reaction 1/3 AlH3(N(CH3)3)(g) + 1/3 [CuI]3(g) → Cu(s) + 1/3 AlI3(g) + 1/3 N(CH3)3(g) + 1/2 H2(g) by rev-vdW-DF2 (remark: this method missed its lab check, putting depositions too far uphill) → electronic reaction energy -0.79 eV, reaction free energy with each gas at 1 bar (200 °C) -1.04 eV, reaction free energy with each gas at 1 bar (300 °C) -1.09 eV, reaction free energy with each gas at 1 bar (400 °C) -1.14 eV